First-principles data

## Hf5C2N3 (C2/m), S substituting for N (site 1 of 2), 1 in 9
DFT-r2SCAN results
remark: doubtful: it includes the strain energy of another functional's geometry
ΔE_sub: 2.60 eV

## Mg2SnSiN4 (I-4, No. 82), Bi on the Mg site (site 2 of 2), on 1 of 8 sublattice sites
DFT-PBE results
ΔE_sub: 5.24 eV

## Hg3SeTe2 (P3m1, No. 156), As on the Se site, on 1 of 4 sublattice sites
DFT (LDA) results
ΔE_sub: 0.85 eV

## AgCu3O2 (R-3m), Hg substituting for Ag, 1 in 4
DFT (LDA) results
ΔE_sub: 0.16 eV

## calcium orthogermanate (Ca2GeO4) (P21/c, No. 14), N on the O site (site 2 of 4), on 1 of 16 sublattice sites
SevenNet-l3i5 (machine-learned potential) results
ΔE_sub: 5.25 eV

## Ti4C3N (Pm-3m, No. 221), Bi on the Ti site (next to 4 C and 2 N), on 1 of 16 sublattice sites
PET-OMat-S (machine-learned potential) results
ΔE_sub: 9.03 eV

## Ta2TiC3 (tantalum titanium carbide) (C2/m, No. 12), O on the C site (next to 6 Ta), -0.75% equibiaxial strain in (11-20) ∥ cubic {110}, replacing 1 in every 12
DFT-PBE results
ΔE_sub: -1.91 eV

## HfZrTiN3 (hafnium zirconium titanium nitride) (P3m1, No. 156), C on the N site (next to 3 Hf and 3 Zr), on 1 of 12 sublattice sites
MACE-MPA-0 (machine-learned potential) results
ΔE_sub: 1.32 eV

## AlB2-type hafnium diboride, Cl on the B site, on 1 of 16 sublattice sites
PET-OMat-S (machine-learned potential) results
ΔE_sub: 7.21 eV

## NaMo3Se3 (sodium molybdenum selenide) (P63/m, No. 176), Li on the Na site, on 1 of 4 sublattice sites
DFT-r2SCAN results
ΔE_sub: 0.37 eV

## CoCuInSb (cobalt copper indium antimonide) (Pmn21, No. 31), Mg on the In site, on 1 of 8 sublattice sites
PET-OMAD-S (machine-learned potential) results
ΔE_sub: 0.15 eV

## TaW2MoN4 (tantalum tungsten molybdenum nitride) (P-3m1, No. 164), vanadium on the Ta site, on 1 of 4 sublattice sites
DFT-PBEsol results
ΔE_sub: -0.34 eV

## NbSiC2 (P3m1), W substituting for Nb (site 1 of 2), 1 in 8
DFT-r2SCAN results
ΔE_sub: 0.84 eV

## zeta′-Au5Sn, In on the Sn site, on 1 of 4 sublattice sites
DFT-PBE results
remark: doubtful: it includes the strain energy of another functional's geometry
ΔE_sub: -0.15 eV

## half-Heusler YNiBi, Pb on the Bi site, on 1 of 8 sublattice sites
DFT-PBEsol results
ΔE_sub: 0.73 eV

## Ge3Si3N8 (P-6, No. 174), Sb on the Si site, on 1 of 6 sublattice sites
DFT-PBEsol results
ΔE_sub: 6.34 eV